First-principles data

At the DFT (r2SCAN) level, an O atom (of a hydroxyl; neighbours Ga at 1.95 Å (which has 4 O), Zn at 2.19 Å (4 O), In at 2.39 Å (6 O); H at 0.972 Å; 0.97 Å from the defect) at interstitial H (charge -1; as a hydroxyl; nearest metals In at 2.5 Å, Ga at 2.5 Å, Ga at 2.6 Å, Zn at 2.6 Å and In at 3.1 Å) in reduced-density amorphous InGaZnO4 (ρ = 5.53 g cm⁻³) (remark: not checked against measurements; a learned potential made the glass; metals trap two of the electrons, and in HSE06 such forms are almost never as stable as charge +1; includes a lasting rearrangement of the glass; without the cell's charged background, about 0.2 eV higher per unit of positive charge; with the core hole its sign may differ) shows an initial-state chemical shift of the O 1s binding energy from its mean in the defect-free film of 1.27 eV and an O 1s binding energy shift without final-state effects, relative to the same atom in the absence of the defect of 0.93 eV.